formula; symmetry; method; result
ScAlSi2; I-4m2, No. 119; r²SCAN; "elastic constant (C11) 171 GPa; elastic constant (C12) 104 GPa; elastic constant (C13) 51.1 GPa; elastic constant (C33) 163 GPa; elastic constant (C44) 46.2 GPa; elastic constant (C66) 111 GPa"
C11H14O4; P21; r2SCAN+rVV10; "elastic constant (C44) 11.2 GPa; elastic constant (C55) 8.6 GPa; elastic constant (C66) 10.2 GPa; elastic constant (C15) -3.2 GPa; elastic constant (C25) 2.9 GPa; elastic constant (C35) 1.2 GPa"
Ag2HgSnTeS3; Cm; r2SCAN+rVV10; "elastic constant (C44) 16.7 GPa; elastic constant (C55) 16.5 GPa; elastic constant (C66) 6.4 GPa; elastic constant (C15) 0.6 GPa; elastic constant (C25) 0.9 GPa; elastic constant (C35) 1.0 GPa"
Sc6Ir5Ag; Immm, No. 71; r²SCAN; "elastic constant (C44) 74.6 GPa; elastic constant (C55) 17.7 GPa; elastic constant (C66) 73.9 GPa"